DFT results

r²SCAN molecular dynamics run on pristine Al(100) after an uptake of 6.3 Cl atoms nm⁻², recoil ejection of AlCl from the surface, kick along the outward normal to the group fragment of 1 Al and 1 Cl as a whole with ligands that it shared with its neighbours, which has 7 Al-Al and 1 Cl-Al bonds to the surface and whose Al lies 5.03 Å below the highest atom, 1.27 nm² cell at 0 K, one trajectory after a recoil of 4.885 eV finished: magnetic moment within the fragment of 1 Al and 1 Cl's atomic spheres (at 141.13 fs) = 0.00 μB, magnetic moment within the fragment of 1 Al and 1 Cl's atomic spheres (at 176.19 fs) = 0.08 μB, magnetic moment within the fragment of 1 Al and 1 Cl's atomic spheres (at 213.66 fs) = 0.00 μB, magnetic moment within the fragment of 1 Al and 1 Cl's atomic spheres (at 261.85 fs) = 0.00 μB, magnetic moment within the fragment of 1 Al and 1 Cl's atomic spheres (at 312.49 fs) = 0.00 μB